Simulation summary

| crystal | system | method | remark | result |
|---|---|---|---|---|
| ferroelectric t-KNbO3(001) (P4mm) between (001)-oriented silver plates with no voltage across them | 17 cation planes thick, ending in KO, fcc Ag strained to fit the film, abrupt single-domain model, planes counted from the interface that the polarization points away from | r2SCAN+rVV10 | not checked against measurements | density of states at the Fermi level in cation plane 13 3.1e-06 per eV per cation; density of states at the Fermi level in cation plane 14 0.00074 per eV per cation; density of states at the Fermi level in cation plane 15 9e-05 per eV per cation; density of states at the Fermi level in cation plane 16 0.0081 per eV per cation; density of states at the Fermi level in cation plane 17 0.0087 per eV per cation |
| ferroelectric t-BaTiO3(001) (P4mm) between (001)-oriented chromium plates with no voltage across them | 17 cation planes thick, ending in TiO2, bcc Cr strained to fit the film, abrupt single-domain model, planes counted from the interface that the polarization points away from | r2SCAN+rVV10 | not checked against measurements | density of states at the Fermi level in cation plane 13 0.015 per eV per cation; density of states at the Fermi level in cation plane 14 0.00076 per eV per cation; density of states at the Fermi level in cation plane 15 0.083 per eV per cation; density of states at the Fermi level in cation plane 16 0.0090 per eV per cation; density of states at the Fermi level in cation plane 17 0.48 per eV per cation |
| a shorted capacitor of tetragonal (P4mm) BaTiO3 (001) between Ag(001) electrodes | 16 cation planes thick, ending in TiO2 below and BaO above, fcc Ag strained to fit the film, abrupt single-domain model, polarized toward the top interface, reached by spontaneous reversal from the opposite polarity, planes counted from the interface that the polarization points away from | r2SCAN+rVV10 | not checked against measurements | density of states at the Fermi level in cation plane 13 0.063 per eV per cation; density of states at the Fermi level in cation plane 14 0.00087 per eV per cation; density of states at the Fermi level in cation plane 15 0.053 per eV per cation; density of states at the Fermi level in cation plane 16 0.019 per eV per cation |
| a shorted capacitor of tetragonal (P4mm) BaTiO3 (001) between SrO-ended SrIrO3(001) electrodes | 17 cation planes thick, ending in TiO2, cubic perovskite SrIrO3 strained to fit the film, abrupt single-domain model, planes counted from the interface that the polarization points away from | r2SCAN+rVV10 | not checked against measurements | density of states at the Fermi level in cation plane 13 1.9e-05 per eV per cation; density of states at the Fermi level in cation plane 14 6.8e-06 per eV per cation; density of states at the Fermi level in cation plane 15 0.00047 per eV per cation; density of states at the Fermi level in cation plane 16 0.0010 per eV per cation; density of states at the Fermi level in cation plane 17 0.017 per eV per cation |
| RhAl(001)/BaTiO3(001)/RhAl(001) capacitor (P4mm film, Rh-terminated electrodes) under short-circuit boundary conditions | 16 cation planes thick, ending in TiO2 below and BaO above, CsCl-type RhAl strained to fit the film, abrupt single-domain model, polarized toward the top interface, reached by spontaneous reversal from the opposite polarity, planes counted from the interface that the polarization points away from | r2SCAN+rVV10 | not checked against measurements; the electrode is strained by up to 5.7% | density of states at the Fermi level in cation plane 13 0.00098 per eV per cation; density of states at the Fermi level in cation plane 14 0.00048 per eV per cation; density of states at the Fermi level in cation plane 15 0.016 per eV per cation; density of states at the Fermi level in cation plane 16 0.054 per eV per cation |
| NiAl(001)/PbTiO3(001)/NiAl(001) capacitor (P4mm film, Ni-terminated electrodes) under short-circuit boundary conditions | 17 cation-containing layers counted from one interface to the other in the polarization direction, TiO2 facing the electrodes, NiAl of CsCl type strained into registry with the film, atomically abrupt, monodomain | r2SCAN+rVV10 | not checked against measurements | density of states at the Fermi level in cation plane 13 0.33 per eV per cation; density of states at the Fermi level in cation plane 14 0.0052 per eV per cation; density of states at the Fermi level in cation plane 15 0.56 per eV per cation; density of states at the Fermi level in cation plane 16 0.012 per eV per cation; density of states at the Fermi level in cation plane 17 0.29 per eV per cation |
| PbTiO3(001) thin-film capacitor (polar tetragonal P4mm phase) with TiN(001) electrodes at zero bias (short circuit) | 17 cation planes thick, ending in TiO2, rock-salt TiN strained to fit the film, abrupt single-domain model, planes counted from the interface that the polarization points away from | r2SCAN+rVV10 | not checked against measurements; the electrode is strained by up to 8.1% | density of states at the Fermi level in cation plane 13 0.62 per eV per cation; density of states at the Fermi level in cation plane 14 0.0063 per eV per cation; density of states at the Fermi level in cation plane 15 0.58 per eV per cation; density of states at the Fermi level in cation plane 16 0.0052 per eV per cation; density of states at the Fermi level in cation plane 17 0.041 per eV per cation |
| short-circuited metal-ferroelectric-metal capacitor of P4mm PbTiO3(001) with SrO-terminated SrRuO3(001) as the metal | 17 cation planes thick, ending in TiO2, cubic perovskite SrRuO3 strained to fit the film, abrupt single-domain model, with Al in place of all the outermost cations at its top interface, polarized toward the top interface, planes counted from the interface that the polarization points away from | r2SCAN+rVV10 | not checked against measurements | density of states at the Fermi level in cation plane 13 1.7e-05 per eV per cation; density of states at the Fermi level in cation plane 14 7.9e-05 per eV per cation; density of states at the Fermi level in cation plane 15 0.00077 per eV per cation; density of states at the Fermi level in cation plane 16 0.0029 per eV per cation; density of states at the Fermi level in cation plane 17 0.00055 per eV per cation |